First-principles data

- C (Fd-3m), Mg on C's site next to N on C's site, charge +1, C3v symmetry: HSE06 at r²SCAN's lattice mean distance from N to 3 C neighbours (for the defect's N) 1.484 Å